Computed values

Compound  System  Theory  Remark  Result
180° polarization domain wall on (31-40) in wurtzite-structure BeO  an IDB* with a kink every 3½ cells, whose step moves those kinks  r2SCAN+rVV10  -  mean Be bond length inside a domain 1.642 Å; mean bond length of Be at the wall 1.637 Å; avg. Be bond length, DW migration TS 1.634 Å
rutile TiO2 with 1 Be_Ti and 1 V_O per 8-f.u. cell  lowest arrangement found, stress-free, space group P1  r2SCAN+rVV10  not checked against measurements  average distance from Be to its bonded neighbors 1.558 Å; shortest Be bond length 1.531 Å; Be effective coordination number 3; largest deviation of Be from its ideal lattice site 0.92 Å; average distance from Ti to its bonded neighbors 1.923 Å; shortest Ti bond length 1.742 Å
rs-MgO (16-f.u. supercell, 4 Mg replaced with Be)  one quasi-random cell, (111) film at -2% biaxial strain, space group P1  r2SCAN+rVV10  not checked against measurements; for one orientation of the dopants  average distance from Be to its bonded neighbors 1.598 Å; shortest Be bond length 1.517 Å; Be effective coordination number 3; largest deviation of Be from its ideal lattice site 0.97 Å; average distance from Mg to its bonded neighbors 2.062 Å; shortest Mg bond length 1.962 Å
rs-MgO (16-f.u. supercell, 2 Mg replaced with Be)  one quasi-random cell, (001) film at +2% biaxial strain, space group P1  r2SCAN+rVV10  not checked against measurements  average distance from Be to its bonded neighbors 1.620 Å; shortest Be bond length 1.586 Å; Be effective coordination number 3; largest deviation of Be from its ideal lattice site 0.84 Å; average distance from Mg to its bonded neighbors 2.096 Å; shortest Mg bond length 1.998 Å